DFT results

Compound; Symmetry; Case; Method; Remark; Highest Γ-point phonon frequency [cm-1]
trigonal NaHf2N3; P-3m1; +1% (0001) biaxial strain; BLYP; without LO-TO splitting; 606